formula, symmetry, case, functional, result
TaTe₂, No. 166, +1.5% [112̄0] uniaxial strain, PBE+D3(BJ), "near-Fermi-level density of states (DOS, window half-width ≈ 0.2 eV) 0.639 states/eV per atom; average Fermi velocity 4.965 10⁵ m/s; energy difference ΔE with respect to the unstrained lattice 1.559 meV/atom; uniaxial stress σ (positive in tension) 1.400 GPa"
KYAg10, P6/mmm, "+1.6% uniaxial strain along [1-100], other dimensions held", DFT-PBEsol, calculated VBM–CBM gap 0.0 eV